Computed values

Formula; Symmetry; Case; Method; Remark; ¹³C isotropic hyperfine parameter a_iso [MHz]; Axial component b of the carbon-13 hyperfine tensor (A∥ = a + 2b) [MHz]; N↑ − N↓ in the atom's Voronoi cell [electrons]
4H-SiC; #186; complex of a Si vacancy defect and S substituting for C (Vac_Si–S_C), 4H polytype, charge +1, spin 3/2, on the hexagonal site of Si and the quasi-cubic site of C, about Cs symmetry, nucleus: C with 3 Si at 1.84 to 1.85 Å, with the most spin, mean of 3 alike; PBEsol on HSE06 geometries; "a state with opposed spins is lower; the ground state is unsure"; 27.0; 18.7; 0.661
diamond (C); -; complex of substitutional N and substitutional Mg (N_C–Mg_C), charge 0, spin 1/2, about Cs symmetry, nucleus: C with 4 C at 1.52 to 1.55 Å, 2.3 Å from the atom with the most spin, mean of 2 alike; DD-PBE0 on HSE06 geometries; -; 28.1; 5.24; 0.039